At the r2SCAN meta-GGA level, a (100)-oriented surface of BaAg₂GaSn in P4/nmm, no. 129 (4.7 Å film) shows a surface formation energy of 0.66 J/m^2.
According to r2SCAN meta-GGA, the (010) surface of TiWB2 in Pmc21 (13.4 Å film) has a surface formation energy of 4.14 J/m^2.